Simulation summary

* monoclinic Cu₂AgGe [Pm, monoclinic], -1.5% strain applied along the [010] axis: r²SCAN maximum distance from Ge to its first-shell neighbors 3.161 Å, mean strain normal to the load axis 0.710 %
* monoclinic ordered PtGe₀.₂₅Si₀.₇₅ [Pm, monoclinic], (010) biaxial strain, ε = +0.5%: GGA-PBEsol maximum distance from Ge to its first-shell neighbors 2.909 Å, lattice strain Δd/d0 of the (010) planes -0.605 %
* monoclinic Ge₄SSe₂Te [Pm, monoclinic], (001) biaxial strain, ε = +1%: rev-vdW-DF2 maximum distance from Ge to its first-shell neighbors 2.830 Å, lattice strain Δd/d0 of the (001) planes -0.506 %
* monoclinic ordered Ge₀.₅Si₂.₅N₄ [Pm, monoclinic], (001) biaxial strain, ε = +1%: GGA-PBEsol maximum distance from Ge to its first-shell neighbors 1.840 Å, lattice strain Δd/d0 of the (001) planes -0.751 %
* monoclinic ordered NiGe₀.₂₅Si₀.₇₅ [Pm, monoclinic], (001) biaxial strain, ε = -1%: GGA-PBEsol maximum distance from Ge to its first-shell neighbors 2.692 Å, lattice strain Δd/d0 of the (001) planes 1.145 %
* monoclinic ordered Si₀.₅Ge₀.₁₂₅Sn₀.₃₇₅ [P2, monoclinic], +2% strain applied along the [010] axis: r²SCAN maximum distance from Ge to its first-shell neighbors 2.630 Å, mean strain normal to the load axis -0.556 %
* monoclinic HfGeTi₂O₈ [P2, monoclinic], (001) biaxial strain, ε = +2.4%: r²SCAN maximum distance from Ge to its first-shell neighbors 1.954 Å, lattice strain Δd/d0 of the (001) planes -2.719 %
* monoclinic Zn₂GeSiN₄ [P2₁, monoclinic], -2% strain applied along the [100] axis: GGA-PBE maximum distance from Ge to its first-shell neighbors 1.870 Å, mean strain normal to the load axis 0.491 %
* W3GeSi5 [Fmm2], at 7.5 GPa: GGA-PBEsol maximum distance from Ge to its first-shell neighbors 2.625 Å, dilatation ΔV/V -3.074 %
* orthorhombic ordered PtGe₀.₅Si₀.₅ [Pmma, orthorhombic], (001) biaxial strain, ε = -1%: r²SCAN maximum distance from Ge to its first-shell neighbors 2.573 Å, lattice strain Δd/d0 of the (001) planes 0.736 %
* orthorhombic CdGeAs₂ [Amm2, orthorhombic], (001) biaxial strain, ε = +1%: GGA-PBE maximum distance from Ge to its first-shell neighbors 2.716 Å, lattice strain Δd/d0 of the (001) planes -1.231 %
* Ge2Ga2Te5 [R3m], +1.5% biaxial strain in the (0001) plane: rev-vdW-DF2 (remark: doubtful: the result may have an error that comes from the set-up or the analysis) maximum distance from Ge to its first-shell neighbors 3.112 Å